Computed values

With r²SCAN+rVV10, we obtain for trigonal Pd3SSe4Zr (P3m1, #156) a density of 7.186 g/cm³, a mean distance to the nearest neighbour of 2.523 Å, a lattice constant a of 3.754 Å, a lattice constant c of 14.36 Å and a mean distance from the Zr site to its 3 nearest neighbours of 2.567 Å.
Calculations on FeCo (Pnma) with GGA-PBEsol yield a density of 8.727 g/cm³, a mean distance to the nearest neighbour of 2.352 Å, a lattice constant a of 4.482 Å, a lattice constant b of 4.067 Å, a lattice constant c of 4.793 Å and a mean distance from the Fe site to its 11 nearest neighbours of 2.491 Å. In the lab, FeCo (phase not stated) shows a density of 8031 kg/m³.
With r²SCAN, we obtain for TiAu6Al6 (Immm) a density of 10.24 g/cm³, a mean distance to the nearest neighbour of 2.658 Å, a lattice constant a of 5.573 Å, a lattice constant b of 8.548 Å, a lattice constant c of 9.479 Å and a mean distance from the Au site to its 10 nearest neighbours of 2.749 Å.
With GGA-PBEsol, we obtain for tetragonal CrPd8 (I4/mmm, #139) (magnetic moments reversed on every other (101) plane) a density of 11.63 g/cm³ and a mean distance to the nearest neighbour of 2.689 Å.
Calculations on CaCl2-type tin(IV) oxide with HSE yield a density of 6.921 g/cm³, a mean distance to the nearest neighbour of 2.060 Å, a lattice constant a of 4.758 Å, a lattice constant b of 4.760 Å, a lattice constant c of 3.193 Å and a mean distance from the Sn site to its 6 nearest neighbours of 2.061 Å. Measurements on SnO2 (P42/mnm) find a density of 7 g/cm³ (288 to 298 K).
Calculations on tetragonal C5TaTi4 (I4/m, #87) with r²SCAN yield a density of 6.942 g/cm³, a mean distance to the nearest neighbour of 2.164 Å, a lattice constant a of 6.889 Å, a lattice constant c of 4.360 Å and a mean distance from the Ti site to its 6 nearest neighbours of 2.177 Å.
Calculations on trigonal AsGaInSb (P3m1, #156) with r²SCAN yield a density of 5.476 g/cm³, a mean distance to the nearest neighbour of 2.621 Å, a lattice constant a of 4.312 Å, a lattice constant c of 7.177 Å and a mean distance from the As site to its 4 nearest neighbours of 2.604 Å.
With r²SCAN, we obtain for Ba2LaCoO6 (Fm-3m) (+1% biaxial strain in the (001) plane) a density of 6.356 g/cm³, a mean distance to the nearest neighbour of 2.133 Å, a shortest distance from La to its first shell of neighbours of 2.307 Å, a longest distance from La to its first shell of neighbours of 2.347 Å and a strain normal to the (001) plane of -0.535 %.
Calculations on delafossite GaCuO2 (R-3m) with r²SCAN yield a density of 6.302 g/cm³, a mean distance to the nearest neighbour of 1.884 Å, a lattice constant a of 2.966 Å, a lattice constant c of 17.15 Å and a mean distance from the Ga site to its 6 nearest neighbours of 1.987 Å. Measurements on it find a density of 6.034 g/cm³ (X-ray) and a = 2.977, c = 17.171 Å (delafossite).
Calculations on rhombohedral Al3Ga2NP4 (R3m, #160) with r²SCAN yield a density of 3.262 g/cm³, a mean distance to the nearest neighbour of 2.216 Å, a lattice constant a of 3.721 Å, a lattice constant c of 45.64 Å and a mean distance from the P site to its 4 nearest neighbours of 2.323 Å.
With r²SCAN, we obtain for monoclinic Ag2Ge3HgYb3 (Cm, #8) a density of 10.08 g/cm³, a mean distance to the nearest neighbour of 2.811 Å, a lattice constant a of 14.30 Å, a lattice constant b of 8.533 Å, a lattice constant c of 7.180 Å and a β of the conventional cell of 119.9 °.
With r²SCAN, we obtain for trigonal C3NbWZr (P3m1, #156) a density of 9.763 g/cm³, a mean distance to the nearest neighbour of 2.235 Å, a lattice constant a of 3.191 Å, a lattice constant c of 7.794 Å and a mean distance from the Zr site to its 6 nearest neighbours of 2.315 Å.
Calculations on orthorhombic Cd3Mg5 (Cmmm, #65) with r²SCAN yield a density of 4.486 g/cm³, a mean distance to the nearest neighbour of 3.007 Å, a lattice constant a of 8.041 Å, a lattice constant b of 9.226 Å, a lattice constant c of 4.579 Å and a mean distance from the Cd site to its first shell of neighbours of 3.198 Å.
Calculations on hexagonal MoSTe (P-6m2, #187) with r²SCAN+rVV10 yield a density of 6.555 g/cm³, a mean distance to the nearest neighbour of 2.572 Å, a lattice constant a of 3.346 Å, a lattice constant c of 13.36 Å and a mean distance from the Mo site to its 6 nearest neighbours of 2.572 Å.
Calculations on NbS (P63/mmc) (started as wurtzite) with r²SCAN yield a density of 5.518 g/cm³, a mean distance to the nearest neighbour of 2.403 Å, a lattice constant a of 4.163 Å, a lattice constant c of 5.011 Å and a shortest distance from Nb to another atom of 2.403 Å.
Calculations on rhombohedral Ca3FeO8Ru (R3m, #160) with r²SCAN yield a density of 4.004 g/cm³, a mean distance to the nearest neighbour of 1.877 Å, a lattice constant a of 5.496 Å, a lattice constant c of 19.27 Å and a mean distance from the Ca site to its first shell of neighbours of 2.601 Å.
With HSE, we obtain for Y4Cu4Se3STe4 (Pm) a density of 5.279 g/cm³, a mean distance to the nearest neighbour of 2.677 Å, a lattice constant a of 7.370 Å, a lattice constant b of 4.257 Å, a lattice constant c of 14.15 Å and a β of the conventional cell of 100.2 °.
With r²SCAN, we obtain for triclinic Ag2BiGaSe4 (P1, #1) (P1 ordering) a density of 7.437 g/cm³, a mean distance to the nearest neighbour of 2.691 Å, a lattice constant a of 6.835 Å, a lattice constant b of 8.010 Å and a lattice constant c of 8.032 Å.
Calculations on tetragonal AlCu4 (I4/m, #87) with r²SCAN yield a density of 7.812 g/cm³, a mean distance to the nearest neighbour of 2.556 Å, a lattice constant a of 5.764 Å, a lattice constant c of 3.597 Å and a mean distance from the Cu site to its 12 nearest neighbours of 2.566 Å.
Calculations on cubic F6SrW (Fm-3m, #225) with GGA-PBEsol yield a density of 3.877 g/cm³, a mean distance to the nearest neighbour of 2.015 Å, a lattice constant a of 8.708 Å and a mean distance from the W site to its 6 nearest neighbours of 1.961 Å.
Calculations on Ca4AgTiN2 (Amm2) with r²SCAN yield a density of 3.273 g/cm³, a mean distance to the nearest neighbour of 2.462 Å, a lattice constant a of 4.934 Å, a lattice constant b of 3.472 Å, a lattice constant c of 20.38 Å and a mean distance from the Ti site to its 2 nearest neighbours of 2.720 Å.
With r²SCAN, we obtain for monoclinic HfO4Sn (Cc, #9) a density of 3.427 g/cm³, a mean distance to the nearest neighbour of 1.925 Å, a lattice constant a of 10.87 Å, a lattice constant b of 6.271 Å, a lattice constant c of 10.90 Å and a β of the conventional cell of 109.5 °.
Calculations on Ru3Pt5 (Cmmm) with r²SCAN yield a density of 18.13 g/cm³, a mean distance to the nearest neighbour of 2.713 Å, a lattice constant a of 7.754 Å, a lattice constant b of 7.812 Å, a lattice constant c of 3.866 Å and a mean distance from the Pt site to its 12 nearest neighbours of 2.750 Å.
With HSE, we obtain for tetragonal AuBi2CuO2Se2 (P-4m2, #115) a density of 9.941 g/cm³, a mean distance to the nearest neighbour of 2.499 Å, a lattice constant a of 3.934 Å, a lattice constant c of 9.371 Å and a mean distance from the Au site to its 8 nearest neighbours of 2.727 Å.